crystal & space group & case & functional & remark & result \\
\hline
Cu4HfTe4 & I-42m & - & r2SCAN+rVV10 & - & E_form -0.33 eV/atom \\
TaSiAs & P4/nmm & - & r2SCAN+rVV10 & - & shear modulus 112 GPa; E 278 GPa \\
Pr2Y3Pt2Bi & I-42m & H_{i} & r2SCAN & 4f moments left out & binding energy E_b of one inserted H atom 1.12 eV; ΔV_rel(H_i) 0.1 Å³; change in total magnetization of the cell upon insertion of one H atom 0.00 Bohr magnetons \\
La4Cu2O & I4/mmm & - & r2SCAN & - & density 6.49 g/cm^3; energy relative to competing phases 45 meV per atom; cohesive energy 4.69 eV/atom; N(E_F) 0.88 per eV per atom \\
TlGa15As16(110) & I-43m & - & r2SCAN & - & surface energy γ 0.67 J/m^2 \\
CdAs2O6(10-11) & P-31m & - & r2SCAN+rVV10 & - & surface energy γ 1.10 J/m^2 \\
Be3B7N7Te3 & P-3 & - & r2SCAN & - & net magnetization 0.00 μ_B/atom \\
Cr3O5(011) & Cmcm & - & r2SCAN & - & work function Φ 4.56 eV \\
Sr2Si3O8 & P2_1 & - & HSE06 & - & net magnetization 0.00 μ_B/atom \\
TmAgS2 & I41md & - & a search for surface states (r2SCAN) & a learned potential puts a cut that couldn't be used 0.08 J/m² lower; 4f levels left out & calculated intrusion of empty surface bands into the bulk gap 0.08 eV; calculated energy by which filled surface states extend into the bandgap 0.00 eV; calculated energy range of the band gap covered by surface states 0.08 eV \\
Ba4Ir3O10 & Cmce & - & r2SCAN & the magnetic order is undecided & largest atom-resolved magnetic moment 0.21 Bohr magnetons; net magnetization 0.05 T; Fermi-level spin polarization magnitude 97 %; FM stabilisation energy against the most favourable competing order 0.0 meV per magnetic atom \\
NaSrTeF & P4/nmm & (001) surface & HSE06, as a correction to r2SCAN+rVV10 & - & ionization energy of the lowest-energy surface (HSE06) 4.14 eV; electron affinity χ calculated with HSE06 0.90 eV \\
Y2Co2NiSi & Cmcm & - & r2SCAN & - & E_form -0.41 eV/atom \\
OsGa2 & I4/mmm & - & r2SCAN & - & average volume per atom 14.1 Å³/atom \\
KLiAgSbS4 & P-42_1m & - & r2SCAN+rVV10 & - & density 3.49 g/cm^3; energy relative to competing phases 4 meV per atom; cohesive energy 3.36 eV/atom \\
Pt5Si4 & P21/m & (011) surface & r2SCAN & - & surface energy γ 1.33 J/m^2 \\